{"compound": "MoF5 adsorbed on Mo(110) precovered with 10.7 H per nm²", "system": "1.12 nm² cell", "method": "rev-vdW-DF2", "remark": "an adsorbed state may be short-lived", "net atoms-in-molecules (AIM) charge of the adsorbate [e]": -1.56, "work function change upon adsorption, ΔΦ [eV]": 0.50, "wavenumber of the stiffest harmonic adsorbate mode [1/cm]": 631}
{"compound": "(110) facet of MgF2", "system": "ligand transfer F* + Hhfac → hfac* + HF, which hands hfac to a top Mg atom (originally bonded to 5 F), cell area 1.58 nm²", "method": "rev-vdW-DF2//r2SCAN+rVV10", "remark": "not checked against measurements", "binding energy of the reactant on the surface before reaction (negative if bound) [eV]": -1.24, "E_rxn for the most stable form of the surface found, isolated reactants to isolated products [eV]": -0.41}